Calculated properties

Compound, Symmetry, Case, Theory, Electron affinity χ [eV]
half-Heusler ScPdSb, F-43m, "(110) surface, ending in ScPdSb over ScPdSb, from the bulk band edges", r²SCAN, 3.62
Ca2Fe7O11, #12, "(11-1) facet, terminated by FeO over Fe3O3, from the bulk band edges", r²SCAN, 4.04
MgIn2S4, #227, "(211) facet, terminated by half a layer of In2S4 over S, from the bulk band edges", HSE, 5.14
SrCaAuBi, #216, "(111) facet, terminated by half a layer of Au over Ca, from the bulk band edges", r²SCAN+rVV10, 2.81
Y2MnCrO6, P21/c, "(010) surface, ending in 2 O over Y, pattern: 1 of 2 that end so, from the bulk band edges", HSE, 3.41
skutterudite IrP3, Im-3, "(100) surface, ending in half a plane of P over P and Ir, from the bulk band edges", r²SCAN, 4.37
AgBiF4, #141, "(112) facet, terminated by F over F and AgBi, from the bulk band edges", r²SCAN, 3.14
antiperovskite Ca3SnO, Pm-3m, "(210) surface, ending in Ca2O over CaSn, from the bulk band edges", HSE, 2.18